DFT results

Ca2Pt3Si5 (space group Ibam)
functional: r2SCAN
average volume per atom: 17.2 Å³ per atom

delafossite CoCuO₂, temperature: 300, grain: 20
functional: Boltzmann equation in r²SCAN
direction-averaged lattice contribution to the thermal conductivity at 300 K from Boltzmann transport theory at the r2SCAN level: 109.56 W m-1 K-1
lattice thermal conductivity κL at 300 K with 20 nm grains (r2SCAN): 18.4 W m-1 K-1

CIr₇Ru₂ (space group P6̄m2)
functional: r2SCAN
signed distance to the hull of all other phases (positive above): 124 meV/atom
DOS at EF: 0.84 per eV per atom

BPS4 (space group I222)
functional: r²SCAN+rVV10
maximum eigenvalue of the hole effective-mass tensor: 4.472 m_e
energy separation between the highest and second-highest valence bands at the VBM k-point: 1.12 eV

C₂LaN₄Rb (space group R3̄m)
functional: r²SCAN+rVV10
maximum phonon frequency ω_max at the Gamma point (no NAC): 2197 cm⁻¹

Cs2K2CdP2 (space group R-3m)
functional: HSE06
theoretical Eg: 1.42 eV

AcO₄Ta (space group Cmc2₁)
functional: r2SCAN
low-frequency dielectric constant: 67.4

InNa₅S₂ (space group P4/nmm)
functional: r²SCAN+rVV10
D_calc: 2.58 g cm⁻³
signed distance to the hull of all other phases (positive above): 58 meV/atom
cohesive energy: 2.76 eV per atom
DOS at EF: 0.17 per eV per atom

KNbWO6 (space group Ima2)
functional: HSE06
theoretical Eg: 4.72 eV

Al₃PS₃ (space group Cm)
functional: optB86b-vdW
ΔHf: -0.98 eV per atom

Ba₅Ge₂S₁₉Zr₅ (space group P2₁)
functional: r²SCAN+rVV10
D_calc: 4.17 g cm⁻³
signed distance to the hull of all other phases (positive above): 27 meV/atom
cohesive energy: 5.27 eV per atom

NaRhSn2 (space group Cmcm)
functional: r2SCAN
ΔHf: -0.37 eV per atom